{"formula": "H/Ge(001)-(2×1)", "case": "band of the bend of GeH bonded to two Ge (the higher in wavenumber of 2 such; one mode per cell) at the reacting site after the step H* + H* → H2(g) (with both atoms from the first of two neighbouring top atoms that aren't dimerised (GeH-H and GeH-H); each site atom also has an outer H), 2.6 nm² cell", "xc": "DFT (PBEsol)", "remark": "not checked against measurements; the product may have lower forms", "infrared intensity per cell for polarization perpendicular to the surface [km/mol]": 0.0}
{"formula": "clean Mo(110)", "case": "band of the bend of CH bonded to two C and Mo (the lower in wavenumber of 2 such; one mode per cell) at the reacting site before the step C5H5* → C5H4* + H* (earlier: Cp is adsorbed alone), 1.1 nm² cell", "xc": "rev-vdW-DF2", "remark": "not checked against measurements", "infrared intensity per cell for polarization perpendicular to the surface [km/mol]": 6.5}
{"formula": "clean Ru(0001)", "case": "band of the skeletal bend at C bonded to O, two Ru and W (mixed with the skeletal bend at C bonded to O and W; skeletal bend at W bonded to five C and four Ru; the highest in wavenumber of 3 such; one mode per cell) at the reacting site before the step W(CO)5* → W(CO)4* + CO* (earlier: W(CO)6 dissociates at its bond to CO), 1.0 nm² cell", "xc": "rev-vdW-DF2", "remark": "not checked against measurements", "infrared intensity per cell for polarization perpendicular to the surface [km/mol]": 19}
{"formula": "β-Si3N4(0001) with 6.0 NH2 and 6.0 NH per nm²", "case": "band of the symmetric N-H stretch of hydrogen-bonded NH2 bonded to Si (one mode per cell) at the reacting site after the step N-H* + Ru(EtCp)(dmpd) → N-Ru(EtCp)* + Hdmpd (dmpd = 2,4-dimethylpentadienyl), 1.5 nm² cell", "xc": "rev-vdW-DF2", "remark": "not checked against measurements; the product may have lower forms", "infrared intensity per cell for polarization perpendicular to the surface [km/mol]": 25}
{"formula": "HfO2 (amorphous, surface OH: 6.7 nm⁻²)", "case": "band of the Hf-Cl stretch of Cl bonded to Hf (the lower in wavenumber of 2 such; one mode per cell) at the reacting site after the step O-HfCl3* + H2O → O-HfCl2(OH)* + HCl (earlier: HfCl4 binds at O-H and loses Cl as HCl), 1.2 nm² cell", "xc": "DFT (PBEsol)", "remark": "not checked against measurements; one small patch, and a learned potential made the glass; the product may have lower forms; less sure, as it couples to atoms that were held", "infrared intensity per cell for polarization perpendicular to the surface [km/mol]": 4.8}
{"formula": "otherwise H-passivated Si(001)-(2×1) surface", "case": "band of the scissor of BH2 bonded to two Si (one mode per cell) at the reacting site after the step BH3(g) → BH2* + H* (at neighbouring atoms of two dimers in one row (bare Si and bare Si)), 2.4 nm² cell", "xc": "rev-vdW-DF2", "remark": "not checked against measurements; the product may have lower forms", "infrared intensity per cell for polarization perpendicular to the surface [km/mol]": 6.5}
{"formula": "InGaZnO4 (amorphous, surface OH: 6.9 nm⁻²)", "case": "band of the wag of SiH2 bonded to two O (mixed with the antisymmetric Si-O stretch of O bonded to Ga and Si; one mode per cell) at the reacting site after the step O-H* + O-SiH2(NHtBu)* → (O)2SiH2* + tBuNH2 (earlier: SiH2(NHtBu)2 binds at O-H and loses NHtBu as tBuNH2), 1.2 nm² cell", "xc": "DFT (PBEsol)", "remark": "not checked against measurements; one small patch, and a learned potential made the glass; the product may have lower forms", "infrared intensity per cell for polarization perpendicular to the surface [km/mol]": 0.0}
{"formula": "SiO2 (amorphous, surface OH: 4.1 nm⁻²)", "case": "band of the Si-O stretch of OH bonded to Si (mixed with the bend of OH bonded to Si; motion of the slab's own bonds; the higher in wavenumber of 2 such; 2 modes per cell) at the reacting site after the step O-H* + Si(nPr)(OMe)3 → O-Si(OMe)3* + C3H8, 1.5 nm² cell", "xc": "DFT (PBEsol)", "remark": "not checked against measurements; one small patch, and a learned potential made the glass; the product may have lower forms; rough, from few k-points", "infrared band strength per cell, summed over the two in-plane axes [km/mol]": 27}
{"formula": "bare Rh(111)", "case": "band of the symmetric Rh-F stretch of F bonded to three Rh (one mode per cell) at the reacting site before the step F* + H* → HF (earlier: HF dissociates at a bond to H), 1.0 nm² cell", "xc": "DFT (PBEsol)", "remark": "not checked against measurements", "infrared intensity per cell for polarization perpendicular to the surface [km/mol]": 6.8}
{"formula": "Si0.5Ge0.5(100)-(2×1):H (one H bonded to each dimer atom)", "case": "band of the antisymmetric deformation of CH3 bonded to N (the higher in wavenumber of 2 such; 3 modes per cell) at the reacting site after the step Si-H* + Hf(NEtMe)4 → Si-Hf(NEtMe)3* + HNEtMe, 1.2 nm² cell", "xc": "DFT (PBEsol)", "remark": "not checked against measurements; one random arrangement of the alloy; the product may have lower forms; rough, from few k-points", "infrared band strength per cell, summed over the two in-plane axes [km/mol]": 25}
{"formula": "clean Ir(111)", "case": "band of the O-H stretch of weakly hydrogen-bonded OH bonded to two Ir (one mode per cell) at the reacting site after the step H2O → OH* + H* (H2O dissociates at a bond to H), 1.0 nm² cell", "xc": "rev-vdW-DF2", "remark": "not checked against measurements; the product may have lower forms", "infrared intensity per cell for polarization perpendicular to the surface [km/mol]": 4.9}
{"formula": "OH-terminated α-Al2O3(0001) with 15.3 bridging OH nm⁻²", "case": "band of the O-H stretch of weakly hydrogen-bonded OH bonded to two Al (3 modes per cell) at the reacting site after the step O-H* + HfI4 → O-HfI3* + HI, 1.4 nm² cell", "xc": "DFT (PBEsol)", "remark": "not checked against measurements; the product may have lower forms", "infrared intensity per cell for polarization perpendicular to the surface [km/mol]": 180}
{"formula": "hydroxylated hexagonal La2O3(0001) surface with 10.0 OH/nm²", "case": "band of the bend of OH bonded to two La (the highest in wavenumber of 3 such; one mode per cell) at the reacting site before the step O-H* + HfCl4 → O-HfCl3* + HCl, 1.2 nm² cell", "xc": "r2SCAN+rVV10", "remark": "not checked against measurements; one of several forms of this termination", "infrared intensity per cell for polarization perpendicular to the surface [km/mol]": 1.8}
{"formula": "zinc-blende ZnS(110), with one H2S for each top Zn, a third of them split into SH and H", "case": "band of the wag of SH2 bonded to Zn (mixed with the rock of SH2 bonded to Zn; the lower in wavenumber of 2 such; 2 modes per cell) at the reacting site before the step S-H* + HfCl4 → S-HfCl3* + HCl, 1.2 nm² cell", "xc": "DFT (PBEsol)", "remark": "not checked against measurements", "infrared intensity per cell for polarization perpendicular to the surface [km/mol]": 5.3}
{"formula": "clean Au(111)", "case": "band of the skeletal bend at N bonded to two Au and two C (mixed with the antisymmetric Au-N stretch of N bonded to two Au and two C; the lower in wavenumber of 2 such; one mode per cell) at the reacting site after the step SiMe3(NMe2) → SiMe3* + NMe2*, 1.2 nm² cell", "xc": "r2SCAN+rVV10", "remark": "not checked against measurements; the real surface's full reconstruction is left out; the product may have lower forms", "infrared intensity per cell for polarization perpendicular to the surface [km/mol]": 0.1}